Computed values

CuGaO$_{4}$Pd (space group Imma), substitutional Sn on the Pd site, 1 out of 4 by HSE => computed width of the largest electronic gap close to E$_{F}$ 1.050 eV, computed energy gap between occupied and unoccupied states 1.050 eV
I$_{4}$Na$_{3}$Tl (space group Cmmm), substitutional Te on the I site (next to 5 Na and 1 Tl), with 25% tellurium by GGA-PBEsol => computed width of the largest electronic gap close to E$_{F}$ 1.957 eV, computed energy gap between occupied and unoccupied states 0.000 eV
fergusonite LuNbO$_{4}$, substitutional Sb on the Nb site, 1 out of 4 by RS-DDH => computed width of the largest electronic gap close to E$_{F}$ 5.384 eV, computed energy gap between occupied and unoccupied states 5.384 eV
Ga$_{3}$Ge$_{2}$O$_{14}$Pb$_{3}$Sb (space group P321), substitutional Sc on the Pb site, 1 out of 6 by GGA-PBEsol => computed width of the largest electronic gap close to E$_{F}$ 2.807 eV, computed energy gap between occupied and unoccupied states 0.000 eV
CdCsKSn (space group Amm2), neutral missing K atom, periodic cell with 32 atoms by HSE => computed width of the largest electronic gap close to E$_{F}$ 0.283 eV, total spin moment m$_{s}$ of the cell 1 μB, maximum local spin moment 0.101 μB
AgCl$_{6}$Fr$_{2}$In (space group Fm$\bar{3}$m), neutral missing In atom, periodic cell with 40 atoms by HSE => computed width of the largest electronic gap close to E$_{F}$ 1.812 eV, maximum local spin moment 0.406 μB
Ba3Fe3Si2TaO14 (space group P321), neutral Ba vacancy, 46-atom cell by HSE (remark: not the ground state) => computed width of the largest electronic gap close to E$_{F}$ 1.967 eV, computed energy gap between occupied and unoccupied states 1.967 eV, total spin moment m$_{s}$ of the cell 28 μB, maximum local spin moment 3.988 μB
AgKPRb (space group Amm2), substitutional Cs on the Rb site, 1 out of 8 by TPSSh => computed width of the largest electronic gap close to E$_{F}$ 1.675 eV, computed energy gap between occupied and unoccupied states 1.675 eV
Al$_{3}$As$_{8}$In$_{5}$ (space group Cm), substitutional Fe on the Al site (site 2 of 3), 1 out of 6 by HSE => computed width of the largest electronic gap close to E$_{F}$ 0.854 eV, computed energy gap between occupied and unoccupied states 0.854 eV, total spin moment m$_{s}$ of the cell 5 μB, maximum local spin moment 3.823 μB
Ga7Te10 (space group R32), Si substituting for Te (site 5 of 5), 1 in 20 by HSE => computed width of the largest electronic gap close to E$_{F}$ 1.207 eV, computed energy gap between occupied and unoccupied states 1.207 eV
Sn11PbSi2O16 (space group Pmm2) by LC-ωPBE => computed width of the largest electronic gap close to E$_{F}$ 6.635 eV, computed energy gap between occupied and unoccupied states 6.635 eV
AlPS3Se (space group P1), As substituting for S (site 2 of 3), 1 in 18 by HSE => computed width of the largest electronic gap close to E$_{F}$ 1.817 eV, computed energy gap between occupied and unoccupied states 1.817 eV, total spin moment m$_{s}$ of the cell 1 μB, maximum local spin moment 0.385 μB
3R-MoS$_{2}$ (space group R3m), substitutional Rh on the Mo site, with 7.69% rhodium by r2SCAN+D3(BJ) => computed width of the largest electronic gap close to E$_{F}$ 0.326 eV, computed energy gap between occupied and unoccupied states 0.326 eV
F$_{6}$NiPt (space group R$\bar{3}$), neutral Cu interstitial, periodic cell with 32 atoms by GGA-PBEsol => computed width of the largest electronic gap close to E$_{F}$ 0.266 eV, computed energy gap between occupied and unoccupied states 0.000 eV
MgHg3ZnTe5 (space group Cm) by HSE => computed width of the largest electronic gap close to E$_{F}$ 0.582 eV, computed energy gap between occupied and unoccupied states 0.582 eV
Cd4Hg2Se5Te (space group Cm), neutral Te-on-Se antisite (site 5 of 5), 36-atom cell by HISS => computed width of the largest electronic gap close to E$_{F}$ 1.130 eV, computed energy gap between occupied and unoccupied states 1.130 eV